1. ordered Hf0.5Zr0.5SSe (Cm), 2D slab, 2 monolayers: DFT-r2SCAN directional harmonic mean hole mass ⟨1/mh*⟩⁻¹ 0.232 m0
2. ordered Mg0.5Cd0.25Zn0.25O (Pm): DFT-r2SCAN (remark: doubtful) directional harmonic mean hole mass ⟨1/mh*⟩⁻¹ 1.230 m0